Calculated properties

[B3LYP+SOC] Cd2Sn2AsSb3 (space group C2), +3% uniaxial strain along [100] (remark: doubtful: the k-mesh, or the interpolation on it, may be too coarse): calculated smallest direct gap = 0.431 eV
[vdW-DF2] hexagonal MgSnSe2 (space group P63mc): formation energy = -0.88 eV/atom
[DFT-PBEsol] monoclinic Sn2Sr3BaTe6 (space group Cm): longitudinal speed of sound in a polycrystal = 3.464 km/s, transverse speed of sound in a polycrystal = 1.962 km/s, elastic Debye temperature = 197.5 K
[WC] beta-magnesium arsenide: calculated smallest direct gap = 0.852 eV; vs experimental value: Mg3As2 (cubic, Ia-3): band gap 2.6 eV
[DFT-PBEsol] NaLi2N9 (space group C2/m): calculated band gap = 3.75 eV
[HISS+SOC] monoclinic TaZnLaCaO6 (space group Cm): calculated smallest direct gap = 6.478 eV, hole mass (harmonic mean over directions) = 0.714 m_e, shear modulus (Hill average) = 63.75 GPa, Young's modulus (Hill average) = 169.3 GPa, Poisson's ratio (Hill average) = 0.328, longitudinal speed of sound in a polycrystal = 5.963 km/s
[DFT (r2SCAN)] tetragonal AlLuY2O (space group P4/mmm), pressurized to 15 GPa (remark: without LO-TO splitting): highest zone-center phonon frequency = 538 cm-1
[r2SCAN+rVV10] rhombohedral Na2SiTeO6 (space group R3): mean electron effective mass = 0.53 m_e
[hybrid DFT (HSE06)] orthorhombic Ta2Zr2SiGe (space group Imma): volume = 18.3 Å³/atom
[hybrid DFT (HSE06)] monoclinic TaRu2ZrN4 (space group P2/m) (remark: doubtful: it includes the strain energy of another functional's geometry): formation energy = -0.58 eV/atom
[DFT-PBEsol] hexagonal Rh2Zr (space group P63/mmc), lattice fixed to that of NbRh2: phonon-limited resistivity at 300 K = 21.2 μΩ cm
[hybrid DFT (HSE06)] rhombohedral ordered Mg0.5Cd0.5Se (space group R3m), uniaxially strained by -1.2% along [0001]: calculated band gap = 2.32 eV
[DFT (r2SCAN)] orthorhombic Sn2Cs2Br5Cl (space group Pmc21): volume = 36.7 Å³/atom
[PET-MAD-S 1.6 (machine-learned potential)] Fr3Cs3H2Br4 (space group C2/m): lowest optical phonon at the zone centre (negative if imaginary) = 17.74 cm⁻¹
[DFT (LDA)] Pb2SeTe (space group P-3m1) (remark: doubtful: it includes the strain energy of another functional's geometry): formation energy = -0.25 eV/atom
[DFT (r2SCAN)] rhombohedral Be3MgS2Te2 (space group R3m): mean electron effective mass = 0.39 m_e
[LDA (VWN)] tetragonal GaIn2P3 (space group I-4m2): calculated smallest direct gap = 0.566 eV
[r2SCAN+rVV10] monoclinic TiZr2Se6 (space group C2/m) (remark: without LO-TO splitting): highest zone-center phonon frequency = 274 cm-1
[HSE06@PBE] B1 barium telluride, (110) in-plane biaxial strain of +1.5%: calculated band gap = 2.15 eV
[MACE-MPA-0 (machine-learned potential)] corundum vanadium sesquioxide (space group R-3c), (10-10) in-plane biaxial strain of -2% (remark: without LO-TO splitting): highest zone-center phonon frequency = 665 cm-1
[DFT-PBEsol] Al3InN4 (space group P-43m): shear modulus (Hill average) = 96.26 GPa, Young's modulus (Hill average) = 245.7 GPa, highest zone-centre vibration of the computed cell = 674.4 cm⁻¹, energy of mixing from AlN and InN in the F-43m structure = 48.87 meV/atom, Poisson's ratio (Hill average) = 0.276, Vickers hardness (empirical estimate) = 14.54 GPa
[r2SCAN+D3(BJ)] Hf4Te3Se (space group I4mm): density = 10.30 g/cm³, mean distance to the nearest neighbour = 2.840 Å, lattice constant a = 5.173 Å, lattice constant c = 14.16 Å, mean distance from Te to its 5 nearest neighbours = 2.945 Å, mean distance from Se to its 5 nearest neighbours = 2.773 Å
[mTASK] GaAl3As3Sb (space group Cm), -1.5% biaxial strain in the (100) plane, other dimensions held: calculated smallest direct gap = 1.934 eV
[r2SCAN+D3(BJ)-ATM] orthorhombic Ti2N2O (space group Fmmm): volume = 14.0 Å³/atom